Simulation summary

crystal, symmetry, case, functional, remark, result
indium substituting for aluminum near the interface of amorphous Al₂O₃ on amorphous InGaZn₄O₇, -, "5.1 Å into the amorphous Al2O3 from interface 2, at a site bonded to 5 O, Fermi level at the VBM of amorphous InGaZn4O7, against tetragonal In and fcc Al", HISS, one site in one model; a hybrid's energy for a metal is a doubtful reference; not checked against measurements, E_f (q = 0) 4.33 eV
α-cristobalite SiO2(101) with 4.9 single silanols per nm², -, "gain peak (mostly the Si-O stretch of O bonded to Ge and Si) in the infrared difference spectrum (after less before, reacting groups only, field normal to the surface, 20 cm-1 line width) of the step Ge-O-H* + Hf(NMe2)4 → Ge-O-Hf(NMe2)3* + HNMe2 (earlier: GeCl4 binds at O-H and loses Cl as HCl, then H2O replaces the grafted group's Cl with OH, releasing HCl (three times)), 1.6 nm² cell", r2SCAN+rVV10, not checked against measurements; the product may have lower forms, "per-cell gain in infrared absorption intensity, given as that of one equally tall line 170 km/mol"
hexagonal 4H-SiC(0001) with one OH per top-layer Si, -, "ordered monolayer of the aminosilane C16H21NSi (O-H* + R-SiMe2(NMe2) → O-SiMe2R* + HNMe2, R = biphenyl-4-yl), 2.44 molecules per nm², 1 per cell", rev-vdW-DF2, "this kind of calculation missed its lab check; on the hexagonally stacked one of this polytype's two terraces; such changes were mostly too negative; the uncoated slab has two close forms, which differ in work function", "work function change upon coating (vacuum level shift, no band bending) -0.07 eV"
m-HfO₂, -, "nearest-neighbor Ti_Hf–Hᵢ pair, net spin 0 μB at charge +1 and 1 μB at charge 0, in a metastable form at charge +1", hybrid DFT (HSE06), the host also self-traps holes; such energies were too low in their lab check, classical (Franck-Condon) emission energy for radiative hole capture at charge 0 2.27 eV; vertical photoionization energy for hole emission from charge state +1 4.35 eV
Ti3SiC2, P63/mmc, Nb on Si's site, DFT (r2SCAN), not checked against measurements, "defect formation energy of dissolved Nb, chemical potentials fixed by bulk Nb and bulk Si 1.49 eV"
H-terminated Si(100)-(2×1) with one H per dimer atom, -, "reaction Si-H* + Y(MeCp)3 → Si-Y(MeCp)2* + MeCpH (ligand exchange on a hydrogen-ended surface), 1.18 nm² cell", r2SCAN+rVV10, not checked against measurements, "adsorption energy prior to reaction (negative values indicate binding) -0.65 eV; E_rxn (non-interacting reactants to non-interacting products) 0.84 eV; E(separated products) − E(separated reactants) at the best site found 0.47 eV; net energy change for adsorption plus surface reaction, starting from separated reactants and excluding product desorption 0.41 eV; energy required to desorb the gaseous product 0.43 eV"
B/Ru(10-15) (stepped surface), -, "1.0 B atoms/nm², most stable site", rev-vdW-DF2, this method missed its lab check on pure metals, energy of adsorption per boron atom from BH₃ gas with 3/2 H₂ gas given off (negative for an exothermic process) -1.86 eV
formation of 2 NH₂* from N₂H₄* on Rh(111) at a precoverage of 3.0 PF₃ nm⁻², -, 1.01 nm² cell, RPBE//rev-vdW-DF2, any barrier to entering the layer is left out, transition-state energy relative to the gas-phase reactant -0.24 eV
Zn-doped Σ27(115)[1-10] STGB in fcc Cu, -, "substituting for Cu 0.3 Å from the boundary plane, one solute atom per 1.00 nm²", DFT (r2SCAN), this method missed its lab check, segregation energy relative to a substitutional site in bulk Cu (negative = favorable segregation) 0.00 eV
reaction SiH₃Cl* → SiH₂Cl* + H* on Ru/Si-terminated CsCl-type RuSi(110) with 3.1 PF₃ per nm² preadsorbed, -, 0.97 nm² cell, r2SCAN+rVV10//rev-vdW-DF2, the same calculation in rev-vdW-DF2 missed its lab check on clean surfaces' barriers; it may split as it lands, reaction barrier measured from the adsorbed reactant 0.25 eV
RuAl, Pm-3m, "vacancy-mediated Be diffusion, on Al's site, paired with a vacancy of Al", PBEsol on r2SCAN geometries, the same calculation in r2SCAN missed its lab check; an upper bound; the vacancy wasn't relaxed in its final electronic state, extrinsic diffusion activation energy (fixed vacancy concentration) 3.06 eV
amorphous Ga-Zn oxide (Ga:Zn = 5:1), -, hydroxyl's H at interstitial H (charge -1; with two electrons trapped on metals), HSE06 on r2SCAN geometries, "such values missed their lab check, which had only other elements; a learned potential made the glass; some sites may ionize in a larger cell; some sites aren't minima in HSE06; most sites include a lasting rearrangement of the glass", "²H nuclear quadrupole coupling constant C_Q (mean absolute value, 36 sites) 0.248 MHz; min abs(C_Q) for ²H over 36 sites 0.099 MHz; largest ²H NMR quadrupolar coupling magnitude C_Q in a set of 36 sites 0.312 MHz; 1σ dispersion in the magnitude of C_Q (e²qQ/h) for ²H over 36 sites 0.055 MHz; size of the quadrupole coupling C_Q of ²H, mean over the 20 sites where its O is bonded to 2 Ga 0.253 MHz; absolute ²H quadrupole coupling constant C_Q, averaged over the 6 sites where the attached O is coordinated by 2 Ga and 1 Zn 0.211 MHz"
wurtzite BeO, -, "B_Be center, net spin 0 μB at charge -1 and 1 μB at charge -2", DFT (r2SCAN), it has rearranged away from the named sites; one charge is never the lowest (negative U); from an extrapolated curve; such values missed their lab check, "relaxation energy in charge state -2, from the equilibrium geometry of charge state -1 3.78 eV; Huang–Rhys factor S for relaxation in charge state -2 from the geometry of charge state -1 67"
amorphous In-Zn oxide (In:Zn = 2:1), -, "In atom (bonded to 5 O; 2.64 Å from the defect) at interstitial H (charge -1; as a hydroxyl; nearest metals Zn at 2.2 Å, In at 2.3 Å, In at 2.4 Å, In at 2.6 Å and Zn at 2.7 Å)", DFT (r2SCAN), "not checked against measurements; a learned potential made the glass; it may ionize in a larger cell; metals trap two of the electrons, and in HSE06 such forms are almost never as stable as charge +1; includes a lasting rearrangement of the glass; without the cell's charged background, about 0.2 eV higher per unit of positive charge; with the core hole its sign may differ", "initial-state In 1s core-level binding energy shift relative to the In average in the defect-free film 0.10 eV; In 1s binding energy shift in the initial-state approximation, relative to the same atom without the defect -0.05 eV"
"transfer of one hydrogen atom from SiH₄* to the surface, leaving SiH₃*, on Mo(110) initially covered with 2.3 Cp rings/nm²", -, 1.75 nm² cell, rev-vdW-DF2, this method missed its lab check on clean surfaces' barriers; an adsorbed state may be short-lived; it may split as it lands, reaction barrier measured from the adsorbed reactant 0.01 eV
monoclinic ZrO2, P21/c, "Y on Zr's site next to Y on Zr's site, charge 0", DFT (r2SCAN), "such values missed their lab check, which had only other elements", initial-state Zr 3d core-level binding energy shift relative to the pristine crystal for an atom 4.2 Å from the defect center 0.20 eV; initial-state Zr 3d core-level binding energy shift relative to the pristine crystal for an atom 4.5 Å from the defect center -0.01 eV; initial-state Zr 3d core-level binding energy shift relative to the pristine crystal for an atom 4.6 Å from the defect center -0.01 eV